First-principles data

crystal	symmetry	method	result
Mg5Pt6Sb	Immm	r²SCAN	Im ε_inter at ħω = 0.5 eV 88; Im ε_inter at ħω = 0.75 eV 58; Im ε_inter at ħω = 1 eV 38; Im ε_inter at ħω = 1.25 eV 25; Im ε_inter at ħω = 1.5 eV 18; Im ε_inter at ħω = 2 eV 14
Sr3Si8P14	P2_1/c, monoclinic	HSE	theoretical E_g (direct) 1.95 eV; theoretical energy gap including spin-orbit interaction 1.56 eV
AgHfO(PO4)	C2/c, monoclinic	r²SCAN	shear modulus of elasticity 35.1 GPa; E-modulus 94.4 GPa; Poisson ratio (ν) 0.35; mass density 6.29 g/cm³; inverse volume compressibility 89.7 GPa; A_U 6.4
Cs2Cu3IrF12	R-3m, rhombohedral	r²SCAN	valence-band effective DOS at 300 K 4.2e+20 cm⁻³; energy offset ΔE to the next same-spin valence band 0.00 eV; splitting between the highest spin-up and highest spin-down valence states 0.08 eV